Simulation summary

GaTlCs2F6 (space group #225); HSE06; formation energy -2.70 eV per atom
ordered Ba0.5Ca0.5TcO3 (space group #31); r2SCAN; formation energy -2.37 eV per atom
NbTe2 (space group P63/mmc); r2SCAN+rVV10; formation energy -0.53 eV per atom
BeLi2H4 (space group #14); r2SCAN; formation energy -0.36 eV per atom